Calculated properties

crystal & space group & functional & result \\
\hline
ScIn4Cl7 & C2/m & HSE06 & theoretical least direct gap 2.50 eV; theoretical band gap with spin-orbit coupling 2.50 eV \\
CoMn2TiO6 & R3, No. 146 & r2SCAN+U & theoretical least direct gap 1.00 eV \\
Zn4P6N12Te & I-43m, No. 217 & HSE06 & theoretical least direct gap 5.87 eV; theoretical band gap with spin-orbit coupling 5.64 eV; theoretical least direct gap with spin-orbit coupling 5.72 eV \\
K2Y2HfSe6 & C2/m, No. 12 & HSE06 & theoretical least direct gap 2.92 eV; theoretical band gap with spin-orbit coupling 2.21 eV; theoretical least direct gap with spin-orbit coupling 2.90 eV \\
LaGaSe2 & P21/m, No. 11 & HSE06 & theoretical least direct gap 1.27 eV; theoretical band gap with spin-orbit coupling 0.39 eV \\
KNa3Ag2P2 & Pm & HSE06 & theoretical least direct gap 1.61 eV; theoretical band gap with spin-orbit coupling 1.31 eV \\
CsReCl6 & C2/c & HSE06 & theoretical least direct gap 0.90 eV \\
Na4UO2(CO3)3 & Cc & HSE06 & theoretical least direct gap 4.25 eV; theoretical band gap with spin-orbit coupling 4.02 eV; theoretical least direct gap with spin-orbit coupling 4.02 eV \\
C21H15NS2 & P-1 & r2SCAN+rVV10 & theoretical least direct gap 2.19 eV \\
Cs2PuO5 & P4/mmm, No. 123 & r2SCAN+rVV10 & theoretical least direct gap 0.48 eV; theoretical band gap with spin-orbit coupling 0.12 eV \\
YScF6 & Fm-3m & HSE06 & theoretical least direct gap 9.37 eV; theoretical band gap with spin-orbit coupling 9.35 eV \\
Ba4MgSi2N6 & Fddd & HSE06 & theoretical least direct gap 2.72 eV; theoretical band gap with spin-orbit coupling 2.55 eV \\
C6H15ClN2S & P-1, No. 2 & r2SCAN+rVV10 & theoretical least direct gap 3.55 eV \\
Si3PH9 & P21/c, No. 14 & r2SCAN+rVV10 & theoretical least direct gap 4.52 eV \\
Ac2CuMnO6 & C2/m, No. 12 & HSE06 & theoretical least direct gap 2.34 eV \\
Ga4SiSe7 & Pc & HSE06 & theoretical least direct gap 2.37 eV; theoretical band gap with spin-orbit coupling 2.32 eV \\